Within ωB97M-V/SMD//B3LYP-D4, the aqueous cleavage of the B-N bond of B(NH2)(OH)-NHB(NH2)2 (a cluster model of boron nitride) by HF with H3O⁺ (3 further explicit waters, etchant at 1 mol/L, its parts already together, associative path) (remark: this method missed its lab check; probably overstates the barrier, as another protonated group would leave first; rough, as its top isn't a saddle) is found to have a gas-phase electronic part of the Gibbs energy barrier at 25 °C of 55.3 kJ/mol, a thermal enthalpy part of the Gibbs energy barrier at 25 °C of -2.0 kJ/mol and an entropic (-TΔS) part of the Gibbs energy barrier at 25 °C of 4.6 kJ/mol.
the aqueous-phase hydrolysis of the Sc-N linkage by water in the Sc(OH)F(H₂O)-NHSc(OH)₂(H₂O) cluster representing ScN (hydrolysis in pure water, 3 additional explicit water molecules) was studied in ωB97M-V/SMD//B3LYP-D4 (remark: this method missed its lab check; the metal has fewer neighbors than in many solids, so may react far more easily than its film; the metal may hold too few waters; ωB97M-V's barriers on metals are below measured ones; forms with a further bridge, which can be much lower, were left out), where its gas-phase electronic part of the Gibbs energy barrier at 25 °C equals 27.3 kJ/mol, its continuum solvation part of the Gibbs energy barrier at 25 °C equals 15.7 kJ/mol, its zero-point part of the Gibbs energy barrier at 25 °C equals 5.1 kJ/mol, its thermal enthalpy part of the Gibbs energy barrier at 25 °C equals -11.4 kJ/mol and its entropic (-TΔS) part of the Gibbs energy barrier at 25 °C equals 24.8 kJ/mol.
Within ωB97M-V/SMD//B3LYP-D4, the aqueous cleavage of the Ti-N bond of TiF3-NHTi(OH)3 (a cluster model of the oxidised surface of a nitride of Ti) by HF with H3O⁺ (3 further explicit waters, etchant at 1 mol/L, its parts already together, a path on which the metal first binds the new group) (remark: this method missed its lab check; the metal has fewer neighbors than in many solids, so may react far more easily than its film; the metal may hold too few waters; ωB97M-V's barriers on metals are below measured ones; forms with a further bridge, which can be much lower, were left out) is found to have a gas-phase electronic part of the Gibbs energy barrier at 25 °C of 126.8 kJ/mol, a continuum solvation part of the Gibbs energy barrier at 25 °C of -72.8 kJ/mol, a zero-point part of the Gibbs energy barrier at 25 °C of -8.3 kJ/mol, a thermal enthalpy part of the Gibbs energy barrier at 25 °C of -1.6 kJ/mol and an entropic (-TΔS) part of the Gibbs energy barrier at 25 °C of 1.7 kJ/mol.
Within ωB97M-V/SMD//B3LYP-D4, the aqueous cleavage of the Si-O bond of Si(CH3)(OH)2-OSiH3 (a cluster model of a low-k organosilicate) by HF2⁻ (2 further explicit waters, etchant at 1 mol/L, associative path) (remark: this method missed its lab check) is found to have a gas-phase electronic part of the Gibbs energy barrier at 25 °C of -65.3 kJ/mol, a continuum solvation part of the Gibbs energy barrier at 25 °C of 58.9 kJ/mol, a zero-point part of the Gibbs energy barrier at 25 °C of 10.5 kJ/mol, a thermal enthalpy part of the Gibbs energy barrier at 25 °C of -0.5 kJ/mol and an entropic (-TΔS) part of the Gibbs energy barrier at 25 °C of 51.2 kJ/mol.
Within ωB97M-V/SMD//B3LYP-D4, the aqueous cleavage of the Si-N bond of Si(CH2SiH3)(OH)2-NHSiH3 (a cluster model of SiCN) by H2PO4⁻ (3 further explicit waters, etchant at 1 mol/L, associative path) (remark: this method missed its lab check; ωB97M-V's Si-N barriers are far below those from measured etch rates) is found to have a gas-phase electronic part of the Gibbs energy barrier at 25 °C of 34.8 kJ/mol, a continuum solvation part of the Gibbs energy barrier at 25 °C of -37.5 kJ/mol, a zero-point part of the Gibbs energy barrier at 25 °C of 11.1 kJ/mol, a thermal enthalpy part of the Gibbs energy barrier at 25 °C of -2.3 kJ/mol and an entropic (-TΔS) part of the Gibbs energy barrier at 25 °C of 57.3 kJ/mol.
the cleavage of the Zr–O bond by H₃PO₄ in water for the Zr(OH)₃-OZr(OH)₃ cluster model of ZrO₂ (plus 3 explicit H2O, etchant conc. 1 M, route beginning with attachment of the incoming group to the metal) was studied in ωB97M-V/SMD//B3LYP-D4 (remark: this method missed its lab check; the metal has fewer neighbors than in many solids, so may react far more easily than its film; the metal may hold too few waters; ωB97M-V's barriers on metals are below measured ones; forms with a further bridge, which can be much lower, were left out), where its gas-phase electronic part of the Gibbs energy barrier at 25 °C equals 57.1 kJ/mol, its continuum solvation part of the Gibbs energy barrier at 25 °C equals -0.6 kJ/mol, its zero-point part of the Gibbs energy barrier at 25 °C equals -2.4 kJ/mol, its thermal enthalpy part of the Gibbs energy barrier at 25 °C equals -0.4 kJ/mol and its entropic (-TΔS) part of the Gibbs energy barrier at 25 °C equals 0.9 kJ/mol.
Within ωB97M-V/SMD//B3LYP-D4, Ge–Ge bond scission in GeH(GeH₃)(OH)-GeH₃ (Ge cluster model) by aqueous HF₂⁻ in the presence of NH₄⁺ (3 additional explicit water molecules, 1 M preassociated etchant, direct pathway without adduct formation) (remark: this method missed its lab check; a lower path may exist; ωB97M-V's barriers for Ge and SiGe are far above those from measured etch rates) is found to have a gas-phase electronic part of the Gibbs energy barrier at 25 °C of 69.6 kJ/mol, a continuum solvation part of the Gibbs energy barrier at 25 °C of 12.6 kJ/mol, a zero-point part of the Gibbs energy barrier at 25 °C of 3.4 kJ/mol, a thermal enthalpy part of the Gibbs energy barrier at 25 °C of 2.8 kJ/mol and an entropic (-TΔS) part of the Gibbs energy barrier at 25 °C of 48.6 kJ/mol.
Within ωB97M-V/SMD//B3LYP-D4, the aqueous oxidation of the Si-Si bond of SiH2(SiH3)-SiH3 (a cluster model of silicon) by H2O2 (1 further explicit water, etchant at 1 mol/L, multistep oxidation) (remark: this method missed its lab check) is found to have a gas-phase electronic part of the Gibbs energy barrier at 25 °C of 123.8 kJ/mol, a continuum solvation part of the Gibbs energy barrier at 25 °C of -38.4 kJ/mol, a zero-point part of the Gibbs energy barrier at 25 °C of 2.7 kJ/mol, a thermal enthalpy part of the Gibbs energy barrier at 25 °C of -2.6 kJ/mol and an entropic (-TΔS) part of the Gibbs energy barrier at 25 °C of 51.6 kJ/mol.
Within ωB97M-V/SMD//B3LYP-D4, the aqueous oxidation of the Si-B bond of SiH2(OH)-BH3⁻ (a cluster model of boron-doped silicon) by ClO⁻ (concerted oxidation with 3 additional explicit waters, etchant concentration 1 mol L⁻¹) (remark: this method missed its lab check; continuum solvation is poor at so high a charge; only the oxidant's O transfer was searched, and its Cl transfer may be much faster) is found to have a gas-phase electronic part of the Gibbs energy barrier at 25 °C of 264.5 kJ/mol, a continuum solvation part of the Gibbs energy barrier at 25 °C of -241.2 kJ/mol, a zero-point part of the Gibbs energy barrier at 25 °C of 7.8 kJ/mol, a thermal enthalpy part of the Gibbs energy barrier at 25 °C of -1.0 kJ/mol and an entropic (-TΔS) part of the Gibbs energy barrier at 25 °C of 52.4 kJ/mol.
the breaking of the Si-N bond by HF₂⁻(aq) in SiN_x modeled as the cluster Si(NH₂)₂(OH)-NHSiH₃ (6 extra explicit H2O, [etchant] = 1 M, associative pathway) was studied in ωB97M-V/SMD//B3LYP-D4 (remark: this method missed its lab check; probably overstates the barrier, as another protonated group would leave first; a lower path may exist; ωB97M-V's Si-N barriers are far below those from measured etch rates), where its gas-phase electronic part of the Gibbs energy barrier at 25 °C equals 111.4 kJ/mol, its continuum solvation part of the Gibbs energy barrier at 25 °C equals -28.4 kJ/mol, its zero-point part of the Gibbs energy barrier at 25 °C equals -15.5 kJ/mol, its thermal enthalpy part of the Gibbs energy barrier at 25 °C equals -3.7 kJ/mol and its entropic (-TΔS) part of the Gibbs energy barrier at 25 °C equals 7.4 kJ/mol.
Within ωB97M-V/SMD//B3LYP-D4, HF-mediated Si–N bond cleavage in the SiF₃-N(SiH₃)₂ cluster model of SiN_x in water (associative path, 1 extra explicit water, 1 M etchant) (remark: this method missed its lab check; ωB97M-V's Si-N barriers are far below those from measured etch rates) is found to have a gas-phase electronic part of the Gibbs energy barrier at 25 °C of 64.0 kJ/mol, a continuum solvation part of the Gibbs energy barrier at 25 °C of -66.7 kJ/mol, a zero-point part of the Gibbs energy barrier at 25 °C of 13.0 kJ/mol, a thermal enthalpy part of the Gibbs energy barrier at 25 °C of -2.9 kJ/mol and an entropic (-TΔS) part of the Gibbs energy barrier at 25 °C of 52.3 kJ/mol.
the Si-O bond of Si(OH)₂-O in the Si(OH)₂O(SiH₂O)₃ ring broken by aqueous H₂F₃⁻, as a cluster model of SiO₂ (3 extra explicit H2O, [etchant] = 1 M, associative pathway) was studied in ωB97M-V/SMD//B3LYP-D4 (remark: this method missed its lab check), where its gas-phase electronic part of the Gibbs energy barrier at 25 °C equals -98.4 kJ/mol, its continuum solvation part of the Gibbs energy barrier at 25 °C equals 59.6 kJ/mol, its zero-point part of the Gibbs energy barrier at 25 °C equals 13.3 kJ/mol, its thermal enthalpy part of the Gibbs energy barrier at 25 °C equals -5.0 kJ/mol and its entropic (-TΔS) part of the Gibbs energy barrier at 25 °C equals 69.1 kJ/mol.
the aqueous cleavage of the Si-N bond of Si(NH2)2F-N(SiH3)2 (a cluster model of silicon nitride) by OH⁻ with N(CH3)4⁺ (3 further explicit waters, etchant at 1 mol/L, its parts already together, associative path) was studied in ωB97M-V/SMD//B3LYP-D4 (remark: this method missed its lab check; ωB97M-V's Si-N barriers are far below those from measured etch rates), where its gas-phase electronic part of the Gibbs energy barrier at 25 °C equals 83.8 kJ/mol, its continuum solvation part of the Gibbs energy barrier at 25 °C equals -20.9 kJ/mol, its zero-point part of the Gibbs energy barrier at 25 °C equals -6.8 kJ/mol, its thermal enthalpy part of the Gibbs energy barrier at 25 °C equals 1.4 kJ/mol and its entropic (-TΔS) part of the Gibbs energy barrier at 25 °C equals -3.4 kJ/mol.
Within ωB97M-V/SMD//B3LYP-D4, the reaction of F⁻ with the SiGe oxide cluster model Ge(OH)₃-OSiH₃ that breaks the Ge–O bond in aqueous solution (2 extra explicit H2O, [etchant] = 1 M, associative pathway) (remark: this method missed its lab check) is found to have a gas-phase electronic part of the Gibbs energy barrier at 25 °C of 47.4 kJ/mol, a continuum solvation part of the Gibbs energy barrier at 25 °C of 11.6 kJ/mol, a zero-point part of the Gibbs energy barrier at 25 °C of -3.4 kJ/mol, a thermal enthalpy part of the Gibbs energy barrier at 25 °C of -2.8 kJ/mol and an entropic (-TΔS) part of the Gibbs energy barrier at 25 °C of 4.3 kJ/mol.
Within ωB97M-V/SMD//B3LYP-D4, wet-chemical scission of the titanium silicate model compound Ti(OSiH₃)₂(OH)–OSiH₃ at its Ti–O linkage by HF combined with H₃O⁺ in aqueous medium (1 M pre-complexed etchant, +3 explicit H2O, new metal-ligand bond forms first) (remark: this method missed its lab check; the metal has fewer neighbors than in many solids, so may react far more easily than its film; the metal may hold too few waters; ωB97M-V's barriers on metals are below measured ones; forms with a further bridge, which can be much lower, were left out) is found to have a gas-phase electronic part of the Gibbs energy barrier at 25 °C of 27.5 kJ/mol, a continuum solvation part of the Gibbs energy barrier at 25 °C of 15.2 kJ/mol, a zero-point part of the Gibbs energy barrier at 25 °C of -4.1 kJ/mol, a thermal enthalpy part of the Gibbs energy barrier at 25 °C of -0.7 kJ/mol and an entropic (-TΔS) part of the Gibbs energy barrier at 25 °C of -0.5 kJ/mol.
Within ωB97M-V/SMD//B3LYP-D4, aqueous Si–Si bond cleavage in Si(SiH₃)₃-SiH₃ (a cluster model of silicon) by H2O with the assistance of H₃PO₄ (3 extra explicit H2O, [etchant] = 1 M, associative pathway) (remark: this method missed its lab check) is found to have a gas-phase electronic part of the Gibbs energy barrier at 25 °C of 132.0 kJ/mol, a continuum solvation part of the Gibbs energy barrier at 25 °C of -7.8 kJ/mol, a zero-point part of the Gibbs energy barrier at 25 °C of -6.1 kJ/mol, a thermal enthalpy part of the Gibbs energy barrier at 25 °C of -0.5 kJ/mol and an entropic (-TΔS) part of the Gibbs energy barrier at 25 °C of 55.9 kJ/mol.
the reaction of the F⁻ anion with Si(OSiH₃)₃–OH (model compound for SiO₂) that cleaves the Si–O linkage in water (3 extra explicit H2O, [etchant] = 1 M, associative pathway) was studied in ωB97M-V/SMD//B3LYP-D4 (remark: this method missed its lab check), where its gas-phase electronic part of the Gibbs energy barrier at 25 °C equals -44.2 kJ/mol, its zero-point part of the Gibbs energy barrier at 25 °C equals 1.4 kJ/mol and its thermal enthalpy part of the Gibbs energy barrier at 25 °C equals -5.2 kJ/mol.
Within ωB97M-V/SMD//B3LYP-D4, the aqueous-phase reaction of NH₂O⁻ with SiH₂F-SiH₃ (Si cluster model) that breaks the Si-Si bond (3 extra explicit H2O, [etchant] = 1 M, associative pathway) (remark: this method missed its lab check; rough, as its top isn't a saddle) is found to have a gas-phase electronic part of the Gibbs energy barrier at 25 °C of 108.3 kJ/mol, a continuum solvation part of the Gibbs energy barrier at 25 °C of -28.1 kJ/mol, a zero-point part of the Gibbs energy barrier at 25 °C of -6.5 kJ/mol, a thermal enthalpy part of the Gibbs energy barrier at 25 °C of -2.6 kJ/mol and an entropic (-TΔS) part of the Gibbs energy barrier at 25 °C of 4.8 kJ/mol.
Within ωB97M-V/SMD//B3LYP-D4, the aqueous cleavage of the Si-O bond of SiF-O at a corner of the cube Si8O12, whose other corners bear H (a cluster model of SiO2) by HF2⁻ (3 extra explicit H2O, [etchant] = 1 M, associative pathway) (remark: this method missed its lab check) is found to have a gas-phase electronic part of the Gibbs energy barrier at 25 °C of -73.9 kJ/mol, a continuum solvation part of the Gibbs energy barrier at 25 °C of 41.8 kJ/mol, a zero-point part of the Gibbs energy barrier at 25 °C of 10.7 kJ/mol, a thermal enthalpy part of the Gibbs energy barrier at 25 °C of -3.4 kJ/mol and an entropic (-TΔS) part of the Gibbs energy barrier at 25 °C of 66.7 kJ/mol.
Within ωB97M-V/SMD//B3LYP-D4, the aqueous cleavage of the Ge-Ge bond of Ge(OH)3-GeH3 (a cluster model of germanium) by NH2O⁻ (3 further explicit waters, etchant at 1 mol/L, associative path) (remark: this method missed its lab check; ωB97M-V's barriers for Ge and SiGe are far above those from measured etch rates) is found to have a gas-phase electronic part of the Gibbs energy barrier at 25 °C of 65.5 kJ/mol, a continuum solvation part of the Gibbs energy barrier at 25 °C of 32.0 kJ/mol, a zero-point part of the Gibbs energy barrier at 25 °C of -15.6 kJ/mol, a thermal enthalpy part of the Gibbs energy barrier at 25 °C of -2.0 kJ/mol and an entropic (-TΔS) part of the Gibbs energy barrier at 25 °C of 4.4 kJ/mol.
the aqueous cleavage of the W-O bond of WO2(OH)-OWO2OH (a cluster model of WO3) by H3PO4 (4 further explicit waters, etchant at 1 mol/L, a path on which the metal first binds the new group) was studied in ωB97M-V/SMD//B3LYP-D4 (remark: this method missed its lab check; B3LYP-D4 and ωB97M-V disagree, so the saddle may be misplaced; the metal has fewer neighbors than in many solids, so may react far more easily than its film; the metal may hold too few waters; ωB97M-V's barriers on metals are below measured ones; forms with a further bridge, which can be much lower, were left out), where its gas-phase electronic part of the Gibbs energy barrier at 25 °C equals 111.9 kJ/mol, its continuum solvation part of the Gibbs energy barrier at 25 °C equals -56.6 kJ/mol, its zero-point part of the Gibbs energy barrier at 25 °C equals -6.7 kJ/mol, its thermal enthalpy part of the Gibbs energy barrier at 25 °C equals -4.7 kJ/mol and its entropic (-TΔS) part of the Gibbs energy barrier at 25 °C equals 7.9 kJ/mol.
the aqueous cleavage of the Si-O bond of Si-OH at a bridgehead of the cage Si(OSiH2O)3SiH (a cluster model of SiO2) by water (microsolvated by 3 additional waters, in pure water, associative channel) was studied in ωB97M-V/SMD//B3LYP-D4 (remark: this method missed its lab check), where its gas-phase electronic part of the Gibbs energy barrier at 25 °C equals 27.3 kJ/mol, its continuum solvation part of the Gibbs energy barrier at 25 °C equals -11.9 kJ/mol, its zero-point part of the Gibbs energy barrier at 25 °C equals 14.7 kJ/mol, its thermal enthalpy part of the Gibbs energy barrier at 25 °C equals -5.7 kJ/mol and its entropic (-TΔS) part of the Gibbs energy barrier at 25 °C equals 61.5 kJ/mol.
Within ωB97M-V/SMD//B3LYP-D4, the wet-etch step in which aqueous F⁻ breaks the Si-H bond on silicon (modeled as the cluster SiH(SiH₃)₂-H) (6 extra explicit H2O, [etchant] = 1 M, associative pathway) (remark: this method missed its lab check) is found to have a gas-phase electronic part of the Gibbs energy barrier at 25 °C of 21.4 kJ/mol, a continuum solvation part of the Gibbs energy barrier at 25 °C of 38.9 kJ/mol, a zero-point part of the Gibbs energy barrier at 25 °C of -4.0 kJ/mol, a thermal enthalpy part of the Gibbs energy barrier at 25 °C of 1.3 kJ/mol and an entropic (-TΔS) part of the Gibbs energy barrier at 25 °C of 49.4 kJ/mol.
the aqueous oxidation of the Si-H bond of Si(SiH₃)(OH)₂-H (a cluster model of silicon) by H₂O₂ with HCl (3 extra waters included explicitly, relative to the preassociated etchant at 1 M, multistep oxidation path) was studied in ωB97M-V/SMD//B3LYP-D4 (remark: this method missed its lab check), where its gas-phase electronic part of the Gibbs energy barrier at 25 °C equals 47.2 kJ/mol, its continuum solvation part of the Gibbs energy barrier at 25 °C equals 7.7 kJ/mol, its zero-point part of the Gibbs energy barrier at 25 °C equals -1.5 kJ/mol, its thermal enthalpy part of the Gibbs energy barrier at 25 °C equals -1.8 kJ/mol and its entropic (-TΔS) part of the Gibbs energy barrier at 25 °C equals 56.0 kJ/mol.